Computed values

oldhamite (calcium sulphide)
functional: r²SCAN+rVV10
highest zone-center phonon frequency with LO-TO splitting: 355 1/cm
wavenumber of the LO mode at the zone centre: 355 1/cm
lab value: zone-centre LO phonon = 342 cm⁻¹

scheelite-type barium tungstate
functional: r²SCAN+D4
highest zone-center phonon frequency with LO-TO splitting: 940 1/cm

double perovskite cesium sodium iron chloride
functional: PBE+D3
highest zone-center phonon frequency with LO-TO splitting: 280 1/cm

cubic aluminium phosphide
functional: RPBE
highest zone-center phonon frequency with LO-TO splitting: 477 1/cm
wavenumber of the LO mode at the zone centre: 477 1/cm
lab value: zone-centre LO phonon = 62 meV (300 K)

rock salt quicklime (Fm-3m)
functional: DFT (PBEsol)
highest zone-center phonon frequency with LO-TO splitting: 551 1/cm
wavenumber of the LO mode at the zone centre: 551 1/cm
lab value: zone-centre LO phonon = 577 cm⁻¹

wolframite-type nickel(II) tungstate
functional: DFT (PBEsol)
highest zone-center phonon frequency with LO-TO splitting: 823 1/cm

cubic perovskite BZO
functional: PBE+D3
highest zone-center phonon frequency with LO-TO splitting: 682 1/cm

Ag2MoO4 (Fd-3m)
functional: hybrid DFT (HSE06)
highest zone-center phonon frequency with LO-TO splitting: 915 1/cm

NaCl-type barium monoxide
functional: r²SCAN+D3
highest zone-center phonon frequency with LO-TO splitting: 409 1/cm
wavenumber of the LO mode at the zone centre: 409 1/cm
lab value: zone-centre LO phonon = 440 cm⁻¹

rock-salt SrS (Fm-3m)
functional: DFT (PBE)
highest zone-center phonon frequency with LO-TO splitting: 277 1/cm
wavenumber of the LO mode at the zone centre: 277 1/cm
lab value: zone-centre LO phonon = 284 cm⁻¹ (NaCl type)

double perovskite barium magnesium tungstate
functional: r²SCAN+D4
highest zone-center phonon frequency with LO-TO splitting: 816 1/cm

Sn4As3 (R-3m)
functional: B3LYP
remark: the same as without the splitting, since it is a metal in B3LYP
highest zone-center phonon frequency with LO-TO splitting: 175 1/cm

PtSe2 (P-3m1)
functional: DFT (r2SCAN)
highest zone-center phonon frequency with LO-TO splitting: 230 1/cm

alpha-magnesium metal
functional: PBE0
remark: the same as without the splitting, since it has no polar mode
highest zone-center phonon frequency with LO-TO splitting: 260 1/cm

rock salt sodium bromide
functional: DFT (r2SCAN)
highest zone-center phonon frequency with LO-TO splitting: 207 1/cm
wavenumber of the LO mode at the zone centre: 207 1/cm
lab value: zone-centre LO phonon = 201 cm⁻¹ (at 77 or 295 K)

delafossite CuGaO2 (R-3m)
functional: DFT (PBEsol)
highest zone-center phonon frequency with LO-TO splitting: 736 1/cm

Co3O4 (tricobalt tetroxide) (Fd-3m)
functional: revPBE+D3
remark: D3 may have made this false
highest zone-center phonon frequency with LO-TO splitting: 637 1/cm

scheelite-type barium molybdate
functional: HSEsol
highest zone-center phonon frequency with LO-TO splitting: 949 1/cm

Na2Ti3O7 (sodium trititanate) (P21/m)
functional: r²SCAN+D3
highest zone-center phonon frequency with LO-TO splitting: 966 1/cm

rock salt magnesium sulphide
functional: r²SCAN+D4
highest zone-center phonon frequency with LO-TO splitting: 412 1/cm
wavenumber of the LO mode at the zone centre: 412 1/cm
lab value: zone-centre LO phonon = 430 cm⁻¹ (NaCl type)

rock salt europium(II) telluride (Fm-3m)
functional: DFT-LDA
remark: the same as without the splitting, since it is a metal in LDA
highest zone-center phonon frequency with LO-TO splitting: 131 1/cm
lab value: EuTe (phase not stated): zone-centre LO phonon = 145 cm⁻¹ (1.8 K, resonant Raman scattering)

rock salt titanium mononitride (Fm-3m)
functional: AM05
remark: the same as without the splitting, since it is a metal in AM05
highest zone-center phonon frequency with LO-TO splitting: 537 1/cm

chalcostibite CuSbS2 (Pnma)
functional: DFT (r2SCAN)
highest zone-center phonon frequency with LO-TO splitting: 346 1/cm

kyawthuite (bismuth antimonate)
functional: DFT (r2SCAN)
highest zone-center phonon frequency with LO-TO splitting: 774 1/cm